Simulation summary

Ti2Nb2WRu3 (space group I4mm) / HSE12s (remark: doubtful: it includes the strain energy of another functional's geometry) / energy relative to the P4mm ordering with 17% unlike pairs: -24.91 meV per atom